Calculations on Ti9GeS16 (space group P-3m1) with r2SCAN yield an elastic shear modulus of 42 GPa and an elastic modulus (E) of 101 GPa.
With r2SCAN+rVV10, we obtain for orthorhombic TaFeP (space group Pnma, orthorhombic) an elastic shear modulus of 163 GPa and an elastic modulus (E) of 412 GPa.